m-HfO2, La–Zr defect pair (La_{Hf}–Zr_{Hf}) by DFT-HSE06 => net spin moment (charge +2) 3 μB, net spin moment (charge +1) 2 μB, net spin moment (charge 0) 1 μB, net spin moment (charge -1) 0 μB